Simulation summary

Q: What does r2SCAN+rVV10 give for Pt/Ir(110) (single adatom) (remark: this method missed its lab check on metal adatoms; the program warned about an electronic state; the slab's magnetism may be an artefact)?
A: The adsorption energy from the free atom (negative if bound) is -6.323 eV.

Task: estimate the RPBE result for an isolated W adatom on Cu(111) with 25% Pd in the top layer (remark: the same calculation in r2SCAN+rVV10 missed its lab check on metal adatoms; the added element's arrangement is assumed).
Answer: adsorption energy from the free atom (negative if bound) -2.721 eV

Task: estimate the RPBE result for Zr/W(110) (single adatom) (remark: the same calculation in r2SCAN+rVV10 missed its lab check on metal adatoms).
Answer: adsorption energy from the free atom (negative if bound) -5.948 eV

Task: estimate the r2SCAN+rVV10 result for a lone Al atom adsorbed on Pt(111) with both in-plane lattice constants expanded by 1.5% (remark: this method missed its lab check on metal adatoms; the slab's magnetism may be an artefact).
Answer: adsorption energy from the free atom (negative if bound) -5.362 eV